Calculated properties

D019 Ti3In by r²SCAN (remark: metallic, and in good metals electrons carry most of the heat) => Wiedemann–Franz electronic thermal conductivity at 300 K 10 W/mK, bulk-to-shear modulus ratio 2.35, longitudinal elastic wave velocity (vl) 5.53 km s⁻¹, shear wave velocity 2.88 km s⁻¹, average speed of sound 3.22 km s⁻¹, ΘD 366 K, κ_min 0.91 W/mK
tetragonal HfNiPd (space group I4mm, #107) by r²SCAN => interband ε2 averaged over 800–2500 nm 21
orthorhombic Zr4RhPt (space group Cmmm, #65) by r²SCAN => worst-axis resistivity scaling figure of merit ρ0 × λ 13.2 ×10⁻¹⁶ Ω m²
PdTeI2 (space group P-1) by r²SCAN+rVV10 => cell volume per atom 31.3 Å³ per atom
monoclinic C7H7ClN2O3 (space group C2/c, #15) by r²SCAN+rVV10 shifted to the HSE06 gap => 589 nm refractive index along an indicatrix axis inclined at 42° to a 1.68, nb(589 nm) 1.76, refractive index at 589 nm at 22° to the c axis 2.13
tetragonal La2Co3IrP4 (space group P-4m2, #115) by r²SCAN (remark: metallic, and in good metals electrons carry most of the heat) => bulk-to-shear modulus ratio 1.79, longitudinal elastic wave velocity (vl) 5.66 km s⁻¹, shear wave velocity 3.20 km s⁻¹, average speed of sound 3.56 km s⁻¹, ΘD 425 K, κ_min 1.1 W/mK
GdYAg2O4 (space group P-3m1) by r²SCAN => in-plane (ab) electron effective mass 0.94 m_e, conduction-band effective mass along c 0.41 m_e
Sm3Pt7Sb4 (space group C2/m) by r²SCAN => reflectance at a wavelength of 450 nm 50 %, reflectance at a wavelength of 550 nm 48 %, reflectance at a wavelength of 633 nm 49 %, reflectance at a wavelength of 650 nm 49 %
tetragonal Ac2MgGeO6 (space group P4/mmm, #123) by r²SCAN shifted to the HSE06 gap => direct optical absorption onset E_onset at 1 μm⁻¹ 5.63 eV, calculated E_onset − Eg 0.50 eV, direct optical absorption onset E_onset at 10 μm⁻¹ 6.48 eV, 589 nm absorption coefficient due to k-conserving transitions 0.00 per μm, maximum theoretical PV efficiency for a 0.5-micrometer-thick absorber (direct absorption only) 0.0 %
tetragonal Ce3Si6N11 (space group P4bm, #100) by r²SCAN shifted to the HSE06 gap => refractive index for 589 nm light polarised normal to the c axis 2.12, refractive index along the c axis at 589 nm 2.04
triclinic WSe6ICl6 (space group P-1, #2) by HSE06 => calculated min. direct gap 1.28 eV
monoclinic La6GeAs2Se3 (space group C2/m, #12) by r²SCAN+rVV10 => imaginary part of the interband dielectric function at 3 eV 7.2, imaginary part of the interband dielectric function at 5 eV 7.9